Calculated properties

(2×1) Ge(100) with one chlorine atom chemisorbed on each atom of the surface dimers, etch step (*Ge)2(*GeCl)GeCl + MeOH(g) → (*Ge)2(*GeCl)Ge(OCH3) + HCl(g) (MeOH replacing Cl), cell area 1.28 nm² | rev-vdW-DF2//r²SCAN+rVV10 (remark: not checked against measurements) | pre-reaction adsorption energy (negative = favorable): -0.37 eV | ΔE (separated reactants → separated products): 0.42 eV | adsorbed product complex energy with respect to the isolated reactants: 0.19 eV | desorption energy of the gas-phase product: 0.23 eV
otherwise hydrogen-covered 4H-SiC(000-1), reaction CH3* → CH2* + H* (decomposition of an adsorbed fragment; the group's H moves to a surface C atom that is two bonds from its site) at two neighbouring top atoms (C-CH3 and bare C), 0.98 nm² supercell | ωB97M-V//r²SCAN+rVV10 with a CCSD(T) cluster correction (remark: not checked against measurements) | energy of the products relative to the reactants: -0.20 eV
decomposition of adsorbed cyclo[C(CH3)CH2CH2CH2CH2] to adsorbed cyclo[C(CH3)CH2CH2CH2CH] and adsorbed H on Si-terminated PtSi(011) (cell axes b < a < c) | rev-vdW-DF2 (remark: this method missed its lab check) | activation energy from the adsorbed reactant: 1.20 eV
Cu(111) (clean surface), tetrakis(dimethylamido)hafnium adsorbed on a full inhibitor layer of diethyl sulfide (bound by Et2S → C4H9S* + ½ H2; 2.7 per nm²), surface cell area 1.48 nm² | optB88-vdW//r²SCAN+rVV10 (remark: not checked against measurements) | molecular E_ads, negative for exothermic adsorption: -0.93 eV
gaseous AlCpH, name: (cyclopentadienyl)hydridoaluminium | binary-encounter-Bethe (BEB) theory on Hartree-Fock orbitals with an ωB97M-V threshold (remark: not checked against measurements) | total electron ionization (EI) cross-section maximum: 14.6 Å² | position of the maximum in the electron ionisation cross-section: 65 eV
perovskite LaScO3, (001) film at +1% biaxial strain, space group P21/m | PBEsol (remark: not checked against measurements) | min. optical phonon freq. at Γ (20 atoms/cell, no NAC): 89 cm⁻¹ | highest zone-centre optical phonon frequency in the 20-atom cell without LO-TO splitting: 650 cm⁻¹
amorphous In-Zn oxide (In:Zn = 1:5), O atom (bonded to 4 Zn at 1.93 to 2.18 Å), defect-free, quenched sample 2 | HSE06 on r²SCAN geometries (remark: such values missed their lab check; a learned potential made the glass) | ¹⁷O quadrupolar coupling constant C_Q: 3.58 MHz
gaseous NbPhCl4 | PBE0-D3(BJ) | Nb-C internuclear separation (center-ligand): 2.110 Å | minimum Nb-Cl distance from the central atom to a ligand: 2.272 Å | upper end of the range of central Nb to ligand Cl distances: 2.314 Å | partial charge on the central Nb from IAO population analysis: 1.30 e | Bader charge of the central Nb atom: 2.35 e
Ga2O3 in the amorphous state, Ga atom (bonded to 4 O; 3.34 Å from the defect) at an O vacancy holding two H (charge +2; as one H on metal and a hydroxyl; the missing O was bonded to 3 Ga; nearest metals Ga at 1.8 Å, Ga at 1.9 Å, Ga at 2.4 Å, Ga at 3.1 Å and Ga at 3.5 Å) | HSE06 on r²SCAN geometries (remark: such values missed their lab check; a learned potential made the glass) | ⁷¹Ga QCC (C_Q): -18.6 MHz
diamond cubic elemental silicon, (Zn_Si–Li_i) defect complex, total magnetic moment 1 μB for q = 0 and 0 μB for q = -1 | DD-r²SCAN | (0/-) charge transition level above the VBM: 0.24 eV | (0/-) charge transition level below the CBM: 0.91 eV
a single Ru adatom on one layer of pseudomorphic Mo on Ta(110) | transition-state theory on RPBE with r²SCAN+rVV10's prefactor (remark: not checked against measurements; the added element's arrangement is assumed) | site-to-site jump frequency per path along the easiest direction at 25 °C: 8.9 s⁻¹ | site-to-site jump frequency per path along the easiest direction at 100 °C: 1800 s⁻¹ | site-to-site jump frequency per path along the easiest direction at 250 °C: 760000 s⁻¹ | site-to-site jump frequency per path along the easiest direction at 400 °C: 2.2e+07 s⁻¹
amorphous In-Ga-Zn oxide (In:Ga:Zn = 4:1:1), O atom (bonded to 3 In; 3.71 Å from the defect) at an O vacancy holding one H (charge -1; as H on metal; the missing O was bonded to 1 In and 2 Ga; nearest metals Zn at 1.7 Å, In at 1.8 Å, In at 2.3 Å, In at 2.4 Å and Ga at 3.5 Å) | r2SCAN (remark: such values missed their lab check; a learned potential made the glass; metals trap two of the electrons, and in HSE06 such forms are almost never as stable as charge +1) | ¹⁷O quadrupolar coupling constant C_Q: 5.42 MHz | η_Q: 0.52
abstraction reaction AlH(CH3)2 + OH → AlH(CH2)(CH3) + H2O in the gas phase | ωB97X-D3(BJ) | change in entropy from reactants to products at 298 K and 1 bar: 2.0 J/(mol K) | ΔZPE_rxn: 1.5 kJ/mol
a free-standing (001) film of 2 cation layers cut from tetragonal (P42/nmc) HfO2, indexed on a 3.6 × 3.6 × 5.2 Å cell, in-plane lattice relaxed, with areas as cut, bare, held to its symmetry | r²SCAN on r²SCAN+rVV10 geometries (remark: not checked against measurements; keeps its phase only while its symmetry is held) | specific surface energy (mean of both faces): 0.76 J m⁻² | energy above the bulk monoclinic (P21/c) polymorph: 753.1 meV per cation | size of the vacuum-level shift from one face to the other: 0.00 eV
hydrogen transfer from adsorbed BHN(C(CH3)(NCH3))(CH3) to the Ni(111) surface leaving adsorbed BN(C(CH3)(NCH3))(CH3) | harmonic transition-state theory on r²SCAN+rVV10//rev-vdW-DF2 (remark: the same calculation in rev-vdW-DF2 missed its lab check on barriers) | log10(k_f/s⁻¹) at 200 °C: 12.6 | log10(k_f/s⁻¹) at 300 °C: 12.8 | log10(k_f/s⁻¹) at 400 °C: 12.9 | log10 of the reverse rate coefficient in s⁻¹ per surface site at 300 °C, for unit coverages of the reacting species: 9.3
the gas-phase dissociative ionization e⁻ + WO(NMe2) → WO⁺ + NMe2 + 2 e⁻ | r²SCAN-D4//ωB97X-D3(BJ) (remark: not checked against measurements) | thermochemical onset at 0 K: 11.45 eV